DFT results

crystal & system & functional & remark & core-level Ru 3d5/2 binding energy (from the Fermi level, calibrated to one measured line) [eV] & core-level Ru 3d5/2 binding-energy shift (relative to the substrate's own line) [eV] & initial-state part of the Ru 3d5/2 shift (relative to the substrate's own line) [eV] & final-state (screening) part of the Ru 3d5/2 shift (relative to the substrate's own line) [eV] \\
\hline
O(2×2)/Ru(0001) surface with hcp-site O at 1/4 ML coverage & surface Ru atom (bonded to H and 9 Ru, and to B of the adsorbate; 1.2 Å below the adsorbate-free surface's top heavy atom; one of 2 alike) beside reacted BH3 (split into BH2 (on O and Ru) and H (on Ru)), surface coverage 0.99 nm⁻² & r2SCAN ΔSCF on r2SCAN+rVV10 geometries & its lab check passed, but had no case like this; other products may be lower & 279.73 & -0.26 & -0.30 & 0.04 \\